DFT results

InP (indium(III) phosphide), (C(P) + S(P)) complex, charge state 0, Cs symmetry by RPBE at r2SCAN's lattice => ⟨d(C–In)⟩ (defect C, 4 neighbors, 64-site cell, 1 k-point) 2.229 angstrom